First-principles data

crystal; system; functional; remark; mean electron SBH of the two contacts [eV]; hole injection barrier averaged over the top and bottom electrodes [eV]
shorted capacitor of tetragonal (P42/nmc) Hf0.5Zr0.5O2 (100) between O-ended IrO2(100) electrodes; 8 cation planes thick, ordered alloy, clamped to the polar phase's lattice, pseudocubic indices, fourfold axis in the plane along the polar phase's long axis, rutile IrO2 strained to fit the film, abrupt single-domain model; RPBE on r2SCAN+rVV10 geometries; "the same calculation in HSE06 missed its lab check; an electrode reconstructed"; 2.30; 1.93